DFT results

| formula | space group | case | theory | thermoelectric power for 10²⁰ electrons/cm³ at 300 K assuming a relaxation time inversely proportional to the density of states [uV/K] | Seebeck coefficient at 300 K and a hole concentration of 10²⁰ cm⁻³ (scattering rate proportional to the DOS) [uV/K] |
|---|---|---|---|---|---|
| tetragonal YAgTe2 | P-421m | temperature: 300, bands: hse06, doping: 20 | Boltzmann transport with scattering in proportion to the density of states (r2SCAN's bands fitted to HSE06's, with spin-orbit coupling) | -72 | 43 |